{"formula": "bare W(110) surface", "case": "surface W atom (bonded to 10 W, and to Al of the adsorbate; level with the adsorbate-free surface's top heavy atom; one of 3 alike) beside the adsorbed product of the step AlMe* → Al* + Me* (earlier: AlMe3 monomer dissociates at its bond to Me, then the fragment gives Me to the face), coverage = 0.88/nm2", "xc": "r2SCAN+rVV10", "remark": "the product may have lower forms", "shortest bond length W-W [Å]": 2.66, "longest bond length W-W [Å]": 3.27, "bond length W-Al (to the adsorbate) [Å]": 2.55}